Calculated properties

Formula & Space group & Case & Method & Result & lab value \\
\hline
TlRbTeO₃ & Pmn2₁ & - & r2SCAN & density 5.66 g/cm³; cohesive energy 3.51 eV/atom & - \\
AuRb₂ & Fm3̄m & - & r2SCAN & density 4.28 g/cm³; cohesive energy 1.82 eV/atom; states at Fermi level 0.63 per eV per atom & - \\
Na₂GeSe₂ & P2₁/m & - & r2SCAN & density 3.35 g/cm³; energy above competing phases 48 meV/atom; cohesive energy 3.13 eV/atom & - \\
ScNbBeSi & Amm2 & - & r2SCAN & density 4.65 g/cm³; energy above competing phases 133 meV/atom; cohesive energy 5.22 eV/atom; states at Fermi level 0.52 per eV per atom & - \\
Sn₃Sc & Pm3̄m & - & r2SCAN & density 6.85 g/cm³; cohesive energy 3.66 eV/atom; states at Fermi level 0.616 per eV per atom & - \\
SnNi₄La & P6̄m2 & - & PBEsol & density 8.62 g/cm³; states at Fermi level 0.53 per eV per atom & - \\
TaSbO4 & Cc & - & r2SCAN & density 7.42 g/cm³; energy above competing phases 5 meV/atom; cohesive energy 6.06 eV/atom & TaSbO4 (stibiotantalite, Pna21): density = 7.46 g/cm³ \\
Ti₃Na₂O₇ & P2₁/m & - & r2SCAN+rVV10 & density 3.50 g/cm³; energy above competing phases 15 meV/atom; cohesive energy 6.14 eV/atom & density = 3.507 g/cm³ \\
Y3Ge5 & Fdd2 & - & r2SCAN & density 6.08 g/cm³; energy above competing phases -15 meV/atom; cohesive energy 4.74 eV/atom; states at Fermi level 0.35 per eV per atom & - \\
Th2RhAu & Amm2 & - & r2SCAN & density 12.70 g/cm³; cohesive energy 6.00 eV/atom; states at Fermi level 0.697 per eV per atom & - \\
SnNiNb & P6₃/mmc & - & r2SCAN & density 9.18 g/cm³; cohesive energy 4.95 eV/atom; states at Fermi level 0.683 per eV per atom & - \\
Zr2ReTc3 & Cmcm & - & r2SCAN & density 10.71 g/cm³; energy above competing phases -2 meV/atom; cohesive energy 6.65 eV/atom; states at Fermi level 0.87 per eV per atom & - \\
Zn4GaPS4 & I-4 & - & r2SCAN & density 4.09 g/cm³; energy above competing phases 87 meV/atom; cohesive energy 3.20 eV/atom & - \\
ScVN2 & P63/mmc & - & r2SCAN & density 5.31 g/cm³; energy above competing phases 70 meV/atom; cohesive energy 6.27 eV/atom & - \\
CsF₅ & Imm2 & - & r2SCAN & density 3.53 g/cm³; energy above competing phases 24 meV/atom; cohesive energy 1.89 eV/atom & - \\
Suzuki-type MgLi₆Cl₈ & - & - & r2SCAN & density 2.14 g/cm³; energy above competing phases -1 meV/atom; cohesive energy 3.53 eV/atom & - \\
Ge2SiH & R-3m & - & r2SCAN+rVV10 & density 3.89 g/cm³; energy above competing phases 36 meV/atom; cohesive energy 3.78 eV/atom & - \\
NaCdN₃O₆ & R3 & - & r2SCAN & density 3.05 g/cm³; energy above competing phases 152 meV/atom; cohesive energy 3.68 eV/atom & - \\
NbTaK₂O₆ & Cm & - & r2SCAN+rVV10 & density 5.84 g/cm³; energy above competing phases 1 meV/atom; cohesive energy 6.31 eV/atom & - \\
TiSb2O5 & Pbcn & - & r2SCAN & density 5.36 g/cm³; energy above competing phases 93 meV/atom; cohesive energy 5.03 eV/atom & - \\
TiK₂O₃ & Cmc2₁ & - & r2SCAN+rVV10 & density 2.57 g/cm³; cohesive energy 5.20 eV/atom & TiK2O3 (Cmcm): density = 3.1 g/cm³ \\
FeCoGaSi & F-43m & - & r2SCAN & density 8.02 g/cm³; energy above competing phases 138 meV/atom; cohesive energy 4.39 eV/atom; states at Fermi level 0.21 per eV per atom & - \\
AuSc2GeTe5 & P2/m & no spin & r2SCAN+rVV10 & density 6.01 g/cm³; cohesive energy 3.94 eV/atom & - \\
CaIrGa & Pnma & - & PBE & density 8.50 g/cm³; energy above competing phases -12 meV/atom; cohesive energy 4.55 eV/atom; states at Fermi level 0.44 per eV per atom & - \\